When Fe₇B₂F₂₆ in P1̄, triclinic is calculated with r²SCAN+U, the largest atomic moment is 4.09 μB, the magnetisation is 0.10 T, the size of the spin polarisation at Fermi level is 100 % and the lead of parallel spins over the best other order is -111 meV per magnetic atom.